DFT results

Mn₃MoCo₄ (No. 139) by DFT-PBEsol (remark: doubtful) → energy of mixing from MoCo and MnCo in the P4/mmm structure -29.34 meV/atom, Poisson's ratio (Hill average) 0.249, longitudinal speed of sound in a polycrystal 6.780 km/s, transverse speed of sound in a polycrystal 3.921 km/s, elastic Debye temperature 583.1 K